Simulation summary

At the r²SCAN level, Na2InCrS4 (P2/m, No. 10) shows an avg. Bader vol. (Na) of 9.1 Å3, an avg. Bader vol. (In) of 14.6 Å3, an avg. Bader vol. (Cr) of 10.2 Å3 and an avg. Bader vol. (S) of 28.2 Å3.
According to r²SCAN, Na2PrDyO4 (I-4m2, No. 119) has an effective mass of conduction electrons within the a–b plane of 0.46 mₑ and a conduction-band effective mass along c of 0.34 mₑ.
At the r²SCAN level, Zr2IrIn (P4/mmm, No. 123) shows a reflectance at 450 nm of 50 %, a reflectance at 550 nm of 51 %, a reflectance at 633 nm of 52 % and a reflectance at 650 nm of 53 %.
According to r²SCAN, YCuSi2 (Cmcm, No. 63) has a formation energy per atom of -0.62 eV atom⁻¹.
According to r²SCAN, Li6Sr3Pb5 (Immm, No. 71) has an avg. Bader vol. (Li) of 4.2 Å3, an avg. Bader vol. (Sr) of 22.5 Å3 and an avg. Bader vol. (Pb) of 54.2 Å3.
At the r²SCAN level, Co3Al4 (R-3m) shows a bulk modulus B0 of 135 GPa.
At the r²SCAN level, SrRhGa5 (P4/mmm, No. 123) shows a formation energy per atom of -0.41 eV atom⁻¹.
According to r²SCAN, YAg2F6 (Immm, No. 71) has an avg. Bader vol. (Ag) of 16.5 Å3, an avg. Bader vol. (Y) of 11.9 Å3 and an avg. Bader vol. (F) of 13.2 Å3.
According to r²SCAN, YZn3Si (I4mm, No. 107) has an Y 4d orbital occupancy per atom of 2.6, a centroid of the occupied Y 4d PDOS (EF = 0) of -2.64 eV, a Zn 3d orbital occupancy per atom of 9.9, a centroid of the occupied Zn 3d PDOS (EF = 0) of -7.87 eV, a Si 3p orbital occupancy per atom of 3.8 and a centroid of the occupied Si 3p PDOS (EF = 0) of -3.49 eV.
According to r²SCAN, CoCr2Te4 (C2/m, No. 12) has a Fermi-level density of states of 0.31 per eV per atom.
According to r²SCAN, the 119Sn Mössbauer spectrum of SrMg5Sn2 (Immm) has a δ(Sn) relative to CaSnO3 or SnO2 of 1.88 mm/s, a Sn quadrupole splitting of 0.34 mm/s, a Vzz at the Sn nucleus of -3.94 ×10²¹ V/m² and an asymmetry parameter of the electric field gradient at Sn of 0.59.
At the r²SCAN+rVV10 level, Ga2AlTe3 (C2/m) shows an in-plane electron effective mass of 0.27 mₑ, a DOS effective mass md* of the conduction band of 0.52 mₑ, an effective density of states in the conduction band at 300 K of 9.4e+18 cm⁻³, an energy separation between the two lowest conduction bands of 0.08 eV, an effective mass of a hole (m*h) of 0.86 mₑ and a hole mass mh along the layers of 1.1 mₑ.
At the r²SCAN level, Ba2BiInO6 (Pn-3) shows a formation energy per atom of -2.14 eV atom⁻¹.
According to r²SCAN, LaYRh2Ga2 (P-3m1) has a minimum rhodium–gallium bond distance d_min of 2.51 angstrom, a minimum yttrium–rhodium bond distance d_min of 3.04 angstrom and a minimum lanthanum–gallium bond distance d_min of 3.28 angstrom.
At the r²SCAN level, LaZnAl11O19 (P63mc) shows an Al 3p orbital occupancy per atom of 0.7, an occupied Al 3p band center relative to the valence band maximum of -3.78 eV, an O 2p orbital occupancy per atom of 5.2 and an occupied O 2p band center relative to the valence band maximum of -2.62 eV.
According to r²SCAN, Sc3Ru4Ga (P4/mmm, No. 123) has a ρ × λ (worst axis) of 9.64 ×10⁻¹⁶ Ω m².
According to r²SCAN+U, Sr3FeGe2O9 (P-3m1, No. 164) has a site-resolved magnetic moment (Fe) of 3.63 Bohr magnetons.
At the r²SCAN level, Cs3Au2 (Pnma, No. 62) shows an avg. Bader vol. (Cs) of 45.3 Å3 and an avg. Bader vol. (Au) of 53.4 Å3.
According to r²SCAN, Cs2Sr(CO3)2 (R-3m, No. 166) has a DOS effective mass md* of the conduction band of 1.5 mₑ, an effective density of states in the conduction band at 300 K of 4.4e+19 cm⁻³, an energy separation between the two lowest conduction bands of 0.25 eV, an effective mass of a hole (m*h) of 4.5 mₑ, a DOS effective mass m*_DOS (holes) of 5.4 mₑ and a valence-band effective DOS at 300 K of 3.1e+20 cm⁻³.
At the r²SCAN level, ScPd9Ag2 (P4/mmm, No. 123) shows a ρ × λ (worst axis) of 12.7 ×10⁻¹⁶ Ω m².
At the r²SCAN level, Ba2Pt2In3Sn (Cm, No. 8) shows a Ba 5p orbital occupancy per atom of 6.0, a centroid of the occupied Ba 5p PDOS (EF = 0) of -13.90 eV, a Pt 5d orbital occupancy per atom of 9.1, a centroid of the occupied Pt 5d PDOS (EF = 0) of -3.20 eV, an In 5s orbital occupancy per atom of 1.3 and a centroid of the occupied In 5s PDOS (EF = 0) of -5.40 eV.
According to r²SCAN, HfV2 (I4122, No. 98) has a size of the V NMR quadrupolar coupling CQ of 5.14 MHz and a highest NQR transition frequency for V of 1.06 MHz.
According to r²SCAN, MgGaRhO4 (P4122, No. 91) has a formation energy per atom of -1.96 eV atom⁻¹.
According to r²SCAN, CsAl3(Se2O5)3(SeO3)2 (P-62c, No. 190) has a 11 component of the elastic stiffness tensor in Voigt notation of 61.2 GPa, a 12 component of the elastic stiffness tensor in Voigt notation of 19.5 GPa, a 13 component of the elastic stiffness tensor in Voigt notation of 21.2 GPa, a 33 component of the elastic stiffness tensor in Voigt notation of 129 GPa and a 44 component of the elastic stiffness tensor in Voigt notation of 25.6 GPa.